DFT results

monoclinic O4 W1 Zn2 (C2/c), (010) face | r2SCAN+U | E_vac − E_VBM 6.06 eV
rhombohedral Bi1 Cu3 La3 Sb3 (R3c), (11-20) face | r2SCAN meta-GGA | E_vac − E_VBM 4.38 eV